When one added atom of antimony in titanium aluminum carbide Ti₂AlC (space group P6₃/mmc) (kick-out configuration on an Al site) is calculated with r2SCAN, the magnetic moment of Sb is 0 μB, the relaxation volume is 14.1 Å³, the shortest Sb-Ti distance is 2.88 Å and the shortest Sb-Al distance is 3.14 Å.